1. BiClDyNdO<sub>4</sub> (P4mm, #99), carriers: electrons, per-atom: 0.02: r²SCAN superconducting temperature with 0.02 electrons per atom in r2SCAN 0.0 K, superconducting temperature by anisotropic theory with 0.02 electrons per atom in r2SCAN 0.0 K, electron-phonon coupling λ with 0.02 electrons per atom in r2SCAN 0.23, logarithmic mean energy of the phonons that couple with 0.02 electrons per atom in r2SCAN 27.7 meV
2. Lu2O2Te (P-3m1), carriers: electrons, per-atom: 0.02: r²SCAN superconducting temperature with 0.02 electrons per atom in r2SCAN 6.3 K, superconducting temperature by anisotropic theory with 0.02 electrons per atom in r2SCAN 6.3 K, electron-phonon coupling λ with 0.02 electrons per atom in r2SCAN 0.64, logarithmic mean energy of the phonons that couple with 0.02 electrons per atom in r2SCAN 21.9 meV